DFT results

Ni6Zn5Si [Immm, #71] by DFT (r2SCAN) => unscreened free-carrier plasma energy ħω_p 5.43 eV, minimum Drude plasma frequency over polarization directions 4.51 eV, lowest plasmon frequency 15.80 eV, quasi-static Q_LSPR (−ε1/ε2) at 633 nm 0.57, solar absorptance of an opaque sample 37 %, luminous transmittance T_lum for a 10 nm thin film 37 %
Sc5Cu2Ga5 [C2/m] by DFT (r2SCAN) => unscreened free-carrier plasma energy ħω_p 3.08 eV, minimum Drude plasma frequency over polarization directions 2.77 eV, lowest plasmon frequency 14.32 eV, solar absorptance of an opaque sample 45 %, luminous transmittance T_lum for a 10 nm thin film 22 %, hyperbolic bandwidth 0.00 eV
SrRhGe [P2_13, #198] by DFT (r2SCAN) => unscreened free-carrier plasma energy ħω_p 3.53 eV, lowest plasmon frequency 11.66 eV, quasi-static Q_LSPR (−ε1/ε2) at 633 nm 0.09, solar absorptance of an opaque sample 47 %, luminous transmittance T_lum for a 10 nm thin film 29 %, mean imaginary part of the interband dielectric function from 800 to 2500 nm 17
CaPd4P2 [Cmmm, #65] by DFT (r2SCAN) => unscreened free-carrier plasma energy ħω_p 3.73 eV, minimum Drude plasma frequency over polarization directions 3.40 eV, lowest plasmon frequency 14.27 eV, quasi-static Q_LSPR (−ε1/ε2) at 633 nm 0.27, solar absorptance of an opaque sample 39 %, luminous transmittance T_lum for a 10 nm thin film 31 %
LaPdAu [P-62m, #189] by DFT (r2SCAN) => unscreened free-carrier plasma energy ħω_p 3.26 eV, minimum Drude plasma frequency over polarization directions 3.20 eV, lowest plasmon frequency 10.88 eV, quasi-static Q_LSPR (−ε1/ε2) at 633 nm 0.09, solar absorptance of an opaque sample 47 %, luminous transmittance T_lum for a 10 nm thin film 38 %
Ca2InSn [Fm-3m, #225] by DFT (r2SCAN) => unscreened free-carrier plasma energy ħω_p 6.04 eV, lowest plasmon frequency 11.57 eV, quasi-static Q_LSPR (−ε1/ε2) at 633 nm 0.89, solar absorptance of an opaque sample 32 %, luminous transmittance T_lum for a 10 nm thin film 40 %, mean imaginary part of the interband dielectric function from 800 to 2500 nm 21
Ti3C2N [Immm, #71] by DFT (r2SCAN) => unscreened free-carrier plasma energy ħω_p 5.38 eV, minimum Drude plasma frequency over polarization directions 5.13 eV, lowest plasmon frequency 12.14 eV, solar absorptance of an opaque sample 51 %, luminous transmittance T_lum for a 10 nm thin film 38 %, hyperbolic bandwidth 0.00 eV
Zn4Al3 [P-1, #2] by DFT (r2SCAN) => unscreened free-carrier plasma energy ħω_p 11.32 eV, minimum Drude plasma frequency over polarization directions 10.72 eV, lowest plasmon frequency 14.19 eV, quasi-static Q_LSPR (−ε1/ε2) at 633 nm 0.87, solar absorptance of an opaque sample 12 %, luminous transmittance T_lum for a 10 nm thin film 12 %